DFT results

At the r²SCAN level, a Ga atom (bonded to 6 O; 3.31 Å from the defect) at interstitial H (charge -1; as a hydroxyl; nearest metals Ga at 2.4 Å, Zn at 2.4 Å, In at 2.5 Å, In at 2.8 Å and Ga at 3.3 Å) in a-InGaZnO4 (cooling rate 3 K/ps) (remark: such values missed their lab check; a learned potential made the glass; it may ionize in a larger cell; metals trap two of the electrons, and in HSE06 such forms are almost never as stable as charge +1; includes a lasting rearrangement of the glass) shows a NQCC C_Q for Ga-71 of 9.8 MHz and a ηQ of 0.29.
At the r²SCAN level, an O atom (bonded to 3 Ga; 2.21 Å from the defect) at an O vacancy with two H 3.9 and 4.1 Å away (charge 0; as two H on metals; the missing O was bonded to 3 Ga; the metals nearest to the vacant site are Ga at 2.1 Å, Ga at 2.1 Å, Ga at 2.8 Å, Ga at 2.9 Å and Ga at 2.9 Å) in amorphous In-Ga oxide (In:Ga = 1:5) (remark: such values missed their lab check; a learned potential made the glass; includes a lasting rearrangement of the glass) shows a ¹⁷O C_Q of -3.78 MHz and a ηQ of 0.76.
At the transition-state theory on HSE06-D3(BJ)//r2SCAN+rVV10 with a ωB97M-V cluster correction level, the etch step (*N)SiF3 + H2O(g) → *NH + SiF3(OH)(g) (H2O breaking the last Si-N back bond; once the site has reacted with 2 HF) on β-Si3N4(0001) with 6.0 × 10¹⁴ F/cm² and 6.0 × 10¹⁴ NH/cm² (cell area 1.50 nm²) (remark: r2SCAN+rVV10 missed its lab check on barriers) shows a log10 of the forward rate per vacant site (s⁻¹) from the gas at a reactant partial pressure of 1 Torr and 25 °C of -17.2, a log10 of the forward rate per vacant site (s⁻¹) from the gas at a reactant partial pressure of 1 Torr and 250 °C of -9.1, a log10 of the forward rate per vacant site (s⁻¹) from the gas at a reactant partial pressure of 1 Torr and 600 °C of -4.7, a log₁₀[k(25 °C)/s⁻¹] for reaction from the adsorbed complex of -14.2, a log₁₀[k(250 °C)/s⁻¹] for reaction from the adsorbed complex of -3.5 and a log₁₀[k(600 °C)/s⁻¹] for reaction from the adsorbed complex of 2.2.
At the HSE06 on r2SCAN geometries level, a recoiling Sb atom in Sb2Te3 (tetradymite structure, bonded to 6 Te, 140-atom cell at 0 K, at r2SCAN+rVV10's lattice, kicked about 3° off [0001], 53° from pointing at a bonded neighbour, on a line that passes 2.2 Å from the Te atom 4.8 Å ahead, one trajectory after a recoil of 4.38 eV) (remark: not checked against measurements) shows a maximum potential energy along the trajectory relative to the perfect crystal of 3.50 eV.
At the r2SCAN+rVV10 level, the ligand transfer Cl* + CF3COOH → CF3COO* + HCl, which hands CF3COO to a top Co atom (originally bonded to 5 Cl) on CoCl2(10-14) (1.49 nm² supercell) (remark: not checked against measurements) shows a binding energy of the reactant on the surface before reaction (negative if bound) of -0.87 eV, a ΔEr from isolated reactants to desorbed products of 0.25 eV, a ΔE from separated reactants to adsorbed products, prior to desorption of -0.10 eV, a ΔE_des of the gaseous product of 0.35 eV and a net reaction energy including product desorption, relative to the separated reactants, for the lowest-energy surface form found of 0.13 eV.
According to LAK on r2SCAN geometries, an O atom (bonded to 1 In, 2 Ga and 1 Zn; 2.44 Å from the defect) at interstitial H (charge -1; as a hydroxyl; nearest metals In at 2.4 Å, Ga at 2.5 Å, Ga at 2.7 Å, In at 2.8 Å and In at 2.8 Å) in amorphous oxide with a metal composition of In:Ga:Zn = 1:4:1 (remark: such values missed their lab check; a learned potential made the glass; metals trap two of the electrons, and in HSE06 such forms are almost never as stable as charge +1; includes a lasting rearrangement of the glass) has a ¹⁷O C_Q of -4.54 MHz.
According to PBEsol on HSE06 geometries, an O vacancy with added H (charge +3; 2.6 Å into the amorphous Al2O3 from the interface; nearest its centre are H at 0.0 Å, O at 1.0 Å and O at 1.7 Å) in a stack of bilayer of a-Al2O3 on top of a-InGaZn4O7 (remark: atoms' shifts narrowly missed their lab check; one small model of the interface; includes a wider rearrangement of the stack; atoms move off their sites; the passivant doesn't stay bonded at the defect) has an initial-state O 1s binding energy shift due to the defect, for a single atom 1.0 Å from the defect centre of 1.74 eV, an initial-state O 1s binding energy shift due to the defect, for a single atom 1.7 Å from the defect centre of 0.71 eV, an initial-state Al 2p binding energy shift due to the defect, for a single atom 2.3 Å from the defect centre of 0.74 eV, an initial-state Al 2p binding energy shift due to the defect, for a single atom 2.4 Å from the defect centre of 1.11 eV, an initial-state Al 2p binding energy shift due to the defect, for a single atom 2.6 Å from the defect centre of 0.69 eV and an initial-state O 1s binding energy shift due to the defect, for a single atom 2.7 Å from the defect centre of 1.53 eV.
According to r2SCAN on HSE06 geometries, Ni substituting for Si in 3C-SiC (3C polytype, charge -1, spin 3/2, about Td symmetry, nucleus: C with 3 Si at 1.85 Å and 1 Ni at 1.98 Å, 1.98 Å from the atom with the most spin, mean of 4 alike) (remark: in a test radical the isotropic part was over 25% off the all-electron value) has a ¹³C isotropic hyperfine parameter a_iso of 18.2 MHz and a b(¹³C) (where A∥ = a + 2b) of 6.35 MHz.